Calculated properties

Task: estimate the BEEF-vdW result for monoclinic Ca4Sr5C9S3 (P21).
Answer: heat of formation -0.70 eV per atom

Q: What does r2SCAN meta-GGA give for tetragonal PtMo (P4/mmm)?
A: The heat of formation is -0.28 eV per atom.